According to ωB97M-V/SMD//B3LYP-D4 with no outer waters, the [Pb(HO2)(H2O2)(OH)] species in an aqueous medium (distorted trigonal pyramidal, singlet, ligand bound by 1 O and 1 OH, protonated at O ×2 and coordinated O; ligand, in any protonation state: peroxide) has a Pb–ligand Wiberg bond order (O donor) of 0.50, a Wiberg bond order from Pb to the ligand's OH of 0.17 and a Pb–OH Wiberg bond index of 0.51.